Ba5 O11 Ta2 (C2/c, no. 15), neutral Ta-site vacancy (V<sub>Ta</sub>), Ta-rich regime by DFT-r2SCAN => unrelaxed defect formation energy 18.09 eV
Ba3 Cd1 O9 Re2 (P-3m1, no. 164) by r2SCAN shifted to the HSE06 gap => refractive index n (λ = 589 nm) 2.20